Calculated properties

Within PBEsol, a 10 µm thick 3C-BN layer doped at 2 × 10¹⁵ cm⁻³ is found to have a formation energy relative to the binaries of 0.0 meV per atom.
PbCu<sub>2</sub>SiS<sub>4</sub> (No. 152) was studied in r²SCAN+rVV10, where its net magnetic moment μ equals 0.00 Bohr magnetons per atom.
Si: the Si(001) surface with 1 Hf, 1 N and 1 H added, and 1 Si removed, structure 313e13 was studied in our DFT code (PBEsol), where its ΔE vs. initial structure equals -1.42 eV.
Zr<sub>12</sub>P<sub>13</sub>Se<sub>11</sub> (No. 25) was studied in two-component LDA, where its defect-free positron lifetime τ<sub>bulk</sub> equals 166 ps.
Within r²SCAN, the (2 1 1) surface plane of TaON (No. 198) (remark: perhaps lowered by a distortion) is found to have a surface energy σ of 0.69 J/m².
Within an optimally tuned hybrid (PBE-based), Cu<sub>3</sub>PS<sub>4</sub> (No. 121) is found to have a SR exact-exchange weight from optimal tuning of 23.8 % and a mean-square spread of the Wannier orbital chosen for optimal tuning of 3.24 Å².
MgInRhO4 (Imma) was studied in r²SCAN, where its mass density equals 6.09 g/cm^3, its ΔE vs. competing phases equals 32 meV per atom and its atomization energy per atom equals 4.79 eV atom⁻¹.
ZnSO<sub>4</sub> (No. 63) was studied in r²SCAN, where its net magnetic moment μ equals 0.00 Bohr magnetons per atom.
Within r²SCAN, Ac<sub>2</sub>Ti<sub>2</sub>O<sub>7</sub> (No. 227) is found to have a mass density of 7.31 g/cm^3, a ΔE vs. competing phases of 145 meV per atom and an atomization energy per atom of 6.79 eV atom⁻¹.
HfO2: monoclinic HfO2 with 1 Cu, 1 F and 1 H added, and 1 O removed, in charge state +1, structure 11ff0f was studied in r²SCAN, where its ΔE vs. initial structure equals -1.40 eV.
A H interstitial defect in Lu<sub>2</sub>MgTe<sub>4</sub> (No. 227) was studied in the study of a defect in HSE06 (on r²SCAN+rVV10's structures), where its HSE06 donor ionization energy equals 0.56 eV, its defect acceptor charge transition level (CTL) relative to E<sub>V</sub> from the HSE06 hybrid functional equals 0.80 eV and its HSE06 energy separation between the deepest defect level and the nearest band edge equals 0.56 eV.
4H-SiC, doped with 10^19.4 cm⁻³ Al, grown at 1700 °C with anion share 1 and 10^−1 bar of hydrogen was studied in VASP (PBEsol with hybrid band edges) (remark: hydrogen from H2 or its compound with the anion, whichever gives it the lower chemical potential), where its base-10 logarithm of the hole concentration per cm³ equals 16.98, its log10 of the number of compensating elementary charges per cm³ equals 16.35 and its dopant supersaturation equals -0.159 eV.